When a pair made of a S-on-As substitution and a missing Ga atom in AsGa (charge -1, spin 1/2, about Cs symmetry, nucleus: As with 4 Ga at 2.45 to 2.50 Å, 4.17 Å from the atom with the most spin, mean of 2 alike) is calculated with r2SCAN on HSE06 geometries, the arsenic-75 quadrupolar coupling constant CQ is 14.8 MHz and the Voronoi spin population of the atom is 0.041 electrons.